Simulation summary

Q: What does vdW-DF-cx give for indium substituting for aluminum in TiMn$_{2}$Al in Fm-3m (1 of 8 replaced) (remark: doubtful: it includes the strain energy of another functional's geometry)?
A: The substitution energy E$_{sub}$ is 1.4 eV.

Q: What does DFT-PBEsol give for La substituting for Gd (6-fold site) in Gd7RuI12 in R-3 (1 in 14) (remark: doubtful)?
A: The total spin magnetic moment of the cell is 93.75 μ_B and the maximum local spin moment is 6.993 μ_B.